Simulation summary

[DFT (r2SCAN)] intermetallic VIr2Zn (P4/mmm, no. 123), -2% (001) biaxial strain: density of states N(E) averaged over approximately EF ± 0.2 eV = 0.735 states/eV per atom, avg. Fermi velocity vF = 5.127 10⁵ m/s, E(ε) − E(0) = 9.567 meV atom⁻¹, average in-plane stress (tensile positive) = -5.394 GPa
[hybrid DFT (HSE06)] iridium germanide (IrGe2) (Pnnm, no. 58): density of states N(E) averaged over approximately EF ± 0.2 eV = 0.283 states/eV per atom, Hill shear modulus = 81.25 GPa, polycrystalline Young's modulus (Hill) = 208.1 GPa, νH = 0.281, vL (polycrystal) = 4.919 km/s, transverse sound velocity vt of the polycrystalline aggregate = 2.717 km/s
[HSEsol] intermetallic SrCa2Cd (P4mm, no. 99): density of states N(E) averaged over approximately EF ± 0.2 eV = 0.864 states/eV per atom
[r2SCAN+SOC] V2AgGa (P4/mmm): density of states N(E) averaged over approximately EF ± 0.2 eV = 0.864 states/eV per atom, avg. Fermi velocity vF = 3.302 10⁵ m/s
[mBEEF] intermetallic HfNb5 (Cmmm, no. 65): density of states N(E) averaged over approximately EF ± 0.2 eV = 1.484 states/eV per atom
[DFT (PBEsol)] intermetallic LaAuAl (C2/m, no. 12): density of states N(E) averaged over approximately EF ± 0.2 eV = 0.581 states/eV per atom, Hill shear modulus = 20.45 GPa, polycrystalline Young's modulus (Hill) = 54.69 GPa, ħω_p (directional average) = 3.225 eV, bulk resistivity × MFP, directional mean = 21.72 10⁻¹⁶ Ω m², νH = 0.337
[AM05] intermetallic ScZr3Al2 (P-4m2, no. 115), using the ScZr3Sn2 cell parameters: density of states N(E) averaged over approximately EF ± 0.2 eV = 0.882 states/eV per atom
[DFT (r2SCAN)] intermetallic TiCoAl2 (P4/mmm, no. 123): density of states N(E) averaged over approximately EF ± 0.2 eV = 0.685 states/eV per atom, avg. Fermi velocity vF = 3.346 10⁵ m/s, ħω_p (directional average) = 4.559 eV, Drude ħω_p (ab-plane component) = 4.487 eV, c-axis Drude plasma frequency = 4.700 eV, bulk resistivity × MFP, directional mean = 10.24 10⁻¹⁶ Ω m²
[optB88-vdW] BaBiSe3 (Imma): density of states N(E) averaged over approximately EF ± 0.2 eV = 0.213 states/eV per atom
[DFT (r2SCAN)] cadmium aluminum fluoride (CdAlF6) (R-3m, no. 166), using the CdTlF6 cell parameters: density of states N(E) averaged over approximately EF ± 0.2 eV = 1.782 states/eV per atom
[OFR2] lanthanum tin oxide (La3SnO) (Pm-3m, no. 221): density of states N(E) averaged over approximately EF ± 0.2 eV = 0.934 states/eV per atom
[LAK] intermetallic CdZrAg (P63/mmc, no. 194): density of states N(E) averaged over approximately EF ± 0.2 eV = 0.473 states/eV per atom
[DFT (r2SCAN)] intermetallic Mg4ScAg (P4/mmm, no. 123): density of states N(E) averaged over approximately EF ± 0.2 eV = 0.611 states/eV per atom
[optB88-vdW] gray antimony (Sb), shear strain of +3.38% between the [1-100] and [0001] directions: density of states N(E) averaged over approximately EF ± 0.2 eV = 0.067 states/eV per atom, E(ε) − E(0) = 3.113 meV atom⁻¹, τ = 0.928 GPa
[HISS] Al4AsSe3 (I4/mmm, no. 139), using the Al4AsS3 cell parameters: density of states N(E) averaged over approximately EF ± 0.2 eV = 0.259 states/eV per atom
[hybrid DFT (HSE06)] SrRu3Ga2 (P6/mmm): density of states N(E) averaged over approximately EF ± 0.2 eV = 0.527 states/eV per atom, spin polarization around the Fermi energy = -19.49 %, highest spin magnetic moment among all atomic sites = 1.287 μB
[vdW-DF2] intermetallic ScIrGa2 (Cmcm, no. 63), [010] axis strained uniaxially by +3%: density of states N(E) averaged over approximately EF ± 0.2 eV = 0.723 states/eV per atom, E(ε) − E(0) = 3.938 meV atom⁻¹, uniaxial stress (+ tensile, − compressive) = 2.217 GPa
[WC] Y3Li2Ag (P4/mmm): density of states N(E) averaged over approximately EF ± 0.2 eV = 0.983 states/eV per atom
[r2SCAN+SOC] gold indium silver antimonide (Au2InAg2Sb) (P-4m2, no. 115): density of states N(E) averaged over approximately EF ± 0.2 eV = 0.319 states/eV per atom
[HSEsol] intermetallic SrCa2Au (P4mm, no. 99): density of states N(E) averaged over approximately EF ± 0.2 eV = 0.702 states/eV per atom, avg. Fermi velocity vF = 4.315 10⁵ m/s
[WC+SOC] intermetallic NbRuIrMo (Pmmm, no. 47), using the NbRuIrCo cell parameters: density of states N(E) averaged over approximately EF ± 0.2 eV = 0.919 states/eV per atom, avg. Fermi velocity vF = 5.815 10⁵ m/s
[r2SCAN+SOC] intermetallic CrRu2Ga (Fm-3m, no. 225): density of states N(E) averaged over approximately EF ± 0.2 eV = 1.119 states/eV per atom, highest spin magnetic moment among all atomic sites = 2.052 μB, highest atom-resolved orbital moment mL in absolute value = 0.030 μB
[hybrid DFT (HSE06)] AsC2SeV4 (P-6m2, no. 187): density of states N(E) averaged over approximately EF ± 0.2 eV = 0.465 states/eV per atom
[DFT-LDA] Sr3AlO (Pm-3m), on the lattice of Sr3InO: density of states N(E) averaged over approximately EF ± 0.2 eV = 1.034 states/eV per atom
[r2SCAN+rVV10] GeSSc2Te3 (R3m, no. 160), +0.5% (0001) biaxial strain: density of states N(E) averaged over approximately EF ± 0.2 eV = 0.247 states/eV per atom, E(ε) − E(0) = 0.446 meV atom⁻¹, average in-plane stress (tensile positive) = 0.540 GPa
[r2SCAN+SOC] intermetallic W2IrPt (Pmm2, no. 25): density of states N(E) averaged over approximately EF ± 0.2 eV = 0.454 states/eV per atom, avg. Fermi velocity vF = 5.520 10⁵ m/s
[DFT (r2SCAN)] CuPO2 (I-42d), on the lattice of CuBO2: density of states N(E) averaged over approximately EF ± 0.2 eV = 0.350 states/eV per atom
[PBEsol+SOC] intermetallic CoNiAgCu (Pmm2, no. 25): density of states N(E) averaged over approximately EF ± 0.2 eV = 1.173 states/eV per atom, highest spin magnetic moment among all atomic sites = 1.723 μB, highest atom-resolved orbital moment mL in absolute value = 0.129 μB
[DFT-LDA] MgZrIrCo (F-43m), +3% biaxial strain in the (110) plane, other dimensions held: density of states N(E) averaged over approximately EF ± 0.2 eV = 0.412 states/eV per atom, avg. Fermi velocity vF = 3.172 10⁵ m/s
[TPSS] Ti2PtAl3 (R-3m): density of states N(E) averaged over approximately EF ± 0.2 eV = 0.947 states/eV per atom
[SCAN] intermetallic W4Nb3 (R-3m, no. 166), using the Ta4Nb3 cell parameters: density of states N(E) averaged over approximately EF ± 0.2 eV = 0.509 states/eV per atom
[r2SCAN+SOC] CaGe2Zn2 (I4/mmm, no. 139): density of states N(E) averaged over approximately EF ± 0.2 eV = 0.236 states/eV per atom